Calculated properties

[r2SCAN+rVV10] Hf2S2SeTe in Cm, Cm order with 30% unlike pairs (remark: doubtful: a label or description may not fit the structure that was computed): configurational energy relative to the ordered Pm structure containing 60% unlike pairs = -5.758 meV/atom